Simulation summary

When SiH4 on silicon-terminated tetragonal MoSi2(112) with a pre-existing (CH3)3CN coverage of 2.4 per nm² (1.65 nm² of surface per periodic cell) is calculated with r²SCAN+rVV10//rev-vdW-DF2 (remark: the same calculation in rev-vdW-DF2 missed its lab check on clean surfaces; the clean surface's cell may differ in width), the change in adsorption energy relative to the clean surface (positive = weaker binding) is -0.04 eV. We ran r2SCAN on a Fe atom occupying a Hf lattice site (Fe(Hf)) in HfZrO4 [Pc] (net spin moment: 4 μB for charge +2, 5 μB for charge +1, metastable defect configuration for charge +2) (remark: the same atoms are lower as another defect; may be a broken-symmetry spin state; the spin is unsure; a lower electronic state was found; the carrier changes its orbital on the way; the host also self-traps holes; from an extrapolated curve; such barriers missed their lab check, and real ones can be far lower) and found that its Marcus hole-capture barrier, q = +1 is 0.09 eV. We ran BEEF-vdW on rescaled rev-vdW-DF2 geometries on boron outdiffusion at the iridium (100) surface (1.7 B/nm², most stable site at 2.15–4.3 Å depth → most stable site at depth ≤ 2.15 Å) (remark: not checked against measurements; the real surface reconstructs, unlike this one; the saddle leads to a state with a displaced host atom; not the effective barrier, as the route passes a lower minimum that would trap the atom) and found that its E_TS − E_IS without zero-point energy is 1.69 eV. When a Zn atom (bonded to 4 O; 3.20 Å from the defect) at interstitial H (charge -1; as a hydroxyl; nearest metals Ga at 2.4 Å, Ga at 2.6 Å, Zn at 2.6 Å, Zn at 2.8 Å and Zn at 3.0 Å) in amorphous Ga-Zn oxide (Ga:Zn = 1:2) is calculated with r2SCAN (remark: not checked against measurements; a learned potential made the glass; metals trap two of the electrons, and in HSE06 such forms are almost never as stable as charge +1; without the cell's charged background, about 0.2 eV higher per unit of positive charge; with the core hole its sign may differ), the Zn 1s binding energy shift in the initial-state approximation, relative to the Zn mean in the pristine film is 0.13 eV and the ΔE_B(Zn 1s, initial state) with respect to the same site in the defect-free cell is 0.12 eV. When Mn on Ti's site in anatase TiO2 [I41/amd] (net spin 2 μB at charge +1 and 3 μB at charge 0) is calculated with HISS (remark: the same atoms are lower as another defect; the spin is unsure; may be a broken-symmetry spin state; such values missed their lab check), the E(q = +1, R_eq of q = 0) − E(q = +1, R_eq of q = +1) is 1.47 eV, the mean number of phonons emitted (Huang–Rhys factor) on relaxing in charge state +1 from the charge 0 geometry is 33, the effective vibrational energy ħΩ of the charge +1 state along the +1/0 configuration coordinate is 40 meV, the E(q = 0, R_eq of q = +1) − E(q = 0, R_eq of q = 0) is 1.53 eV, the mean number of phonons emitted (Huang–Rhys factor) on relaxing in charge state 0 from the charge +1 geometry is 29 and the effective vibrational energy ħΩ of the charge 0 state along the +1/0 configuration coordinate is 49 meV. We ran RPBE on VAl3 [I4/mmm] (D0₂₂, shear (001)/[110], all other stress components relaxed) (remark: not checked against measurements; in r2SCAN an instability sets in before the peak) and found that its engineering shear strain γ_m corresponding to the stress maximum is 24.5 %. We ran HSE06 on the S–Ga complex (S(O)–Ga(Si)) in quartz (SiO2) [P3221] (lowest-energy configuration for each charge state) (remark: depends on the cell's size; not checked against measurements) and found that its linear pressure coefficient of ε(+1/0) − E_VBM is 258 meV/GPa and its linear pressure coefficient of E_CBM − ε(+1/0) is -153 meV/GPa. When the Zn–Ge complex (Zn(Si)–Ge(Si)) in Si (spin state with total moment 1 μB for defect charge -1 and 0 μB for defect charge -2) is calculated with DD-r²SCAN + one-dimensional multiphonon theory with HSE06 coupling (remark: the carrier changes its orbital on the way; such values missed their lab check badly, and real capture can be far faster), the direct multiphonon electron capture cross-section at 300 K, charge state -1 is 6.6e-19 cm². We ran HSE06 + transition-state theory with r²SCAN prefactors on interstitial O in amorphous In-Zn oxide (In:Zn = 1:2) (mean over sites) (remark: a learned potential made the glass; not checked against measurements; it may sooner change its charge at most sites; a lower hop is often missed) and found that its log10 of the lowest-barrier hop rate per second, charge 0, O-O bond passing to another pair of O, at 100 °C is -6.2, its log10 of the lowest-barrier hop rate per second, charge 0, O-O bond passing to another pair of O, at 250 °C is -0.6 and its log10 of the lowest-barrier hop rate per second, charge 0, O-O bond passing to another pair of O, at 400 °C is 2.6. We ran r2SCAN on Sb diffusing by the vacancy mechanism in TiC [Fm-3m] (replacing carbon, with a carbon-site vacancy as its partner) and found that its Bader charge of Sb in the lowest-energy configuration is -0.71 e, its magnetic moment of Sb in the lowest-energy state is 0 Bohr magnetons, its relaxation volume in the lowest-energy state is 21.1 Å^3, its nearest antimony-titanium separation in the lowest-energy state is 2.41 angstrom and its nearest antimony-carbon separation in the lowest-energy state is 3.04 angstrom. When an N atom (bonded to 1 B at 1.50 Å and 2 Si at 1.75 to 1.78 Å; bonded to the added B; 5.2 Å into the amorphous Si3N4 from the interface) at a Si dangling bond (backed by three N) with B in place of the Si (charge 0; 6.6 Å into the amorphous Si3N4 from the interface) in a stack of SiO2 on Si3N4 is calculated with HSE06 ΔSCF (remark: atoms' shifts narrowly missed their lab check; one small model of the interface), the change in the same atom's N 1s binding energy on introducing the defect is 0.04 eV. We ran r²SCAN with HSE06 band edges on a Se atom occupying a N lattice site (Se(N)) in ScAl7N8 [Cm] (ordered-alloy cell, site 2a, Al coordination number 4, mean interatomic distance to these Al atoms 1.94 Å) (remark: a further charge may be stable; this method missed its lab check) and found that its q_max (stable charge states) is 1 e and its q_min (lowest stable charge state) is 0.00 e. We ran r2SCAN on an O atom (bonded to 2 In and 2 Zn; 3.16 Å from the defect) at interstitial H (charge -1; as H on metal; nearest metals Zn at 1.7 Å, Zn at 1.7 Å, Zn at 2.9 Å, Zn at 3.1 Å and Zn at 3.2 Å) in amorphous In-Zn oxide (In:Zn = 1:5) (remark: such values missed their lab check; a learned potential made the glass; usually not the lowest form at this charge; the sign means little, as η is near 1) and found that its oxygen-17 quadrupolar coupling C_Q is 2.55 MHz and its η (EFG) is 0.90. When a MoO2Cl2 adsorbate on Si-terminated Mo3Si(110) bearing 17.7 Mo atoms nm⁻² (1.35 nm² of surface per periodic cell) is calculated with rev-vdW-DF2 (remark: an adsorbed state may be short-lived; it may split as it lands), the shortest molybdenum-molybdenum bond from adsorbate to surface is 2.67 angstrom, the minimum bond length from adsorbed-species chlorine to surface molybdenum is 2.39 angstrom, the minimum bond length from adsorbed-species oxygen to surface molybdenum is 1.85 angstrom, the maximum Mo–Cl bond distance in the adsorbate is 2.60 angstrom and the maximum Mo–O bond distance in the adsorbate is 2.14 angstrom. We ran DD-PBE0 on HSE06 geometries on a C vacancy defect neighboring a vanadium atom occupying a Si lattice site in 4H-SiC (4H polytype, charge 0, spin 1/2, on the hexagonal site of C and the hexagonal site of Si, about Cs symmetry, nucleus: Si with 4 C at 1.87 to 1.89 Å, 5.17 Å from the atom with the most spin, mean of 2 alike) (remark: the isotropic part lacks core polarization) and found that its isotropic hyperfine interaction with the ²⁹Si nucleus is 13.5 MHz and its anisotropic ²⁹Si hyperfine constant b (A∥ = a + 2b) is 1.06 MHz. When the reaction Mn* + 2 Cl* + CH3OH(g) → Mn vacancy + MnCl(OCH3)(g) + HCl(g) at a top Mn atom (originally bonded to 5 Cl) on MnCl2(10-14) (simulation cell with a 1.58 nm² cross-section parallel to the surface) is calculated with rev-vdW-DF2//r²SCAN+rVV10 (remark: r2SCAN+rVV10 missed its lab check on which materials etch), the overall ΔE per removed atom is 3.01 eV.